1. La2ZnSnO6 [No. 14], carriers: holes: HSE06 hole mass in HSE06, in the lightest direction 0.75 mₑ, hole mass in HSE06, in the heaviest direction 4.04 mₑ, density-of-states mass of the holes in HSE06 2.01 mₑ, assured density-of-states mass of the holes in HSE06 1.79 mₑ, complexity factor of the holes in HSE06 2, assured complexity factor of the holes in HSE06 1.8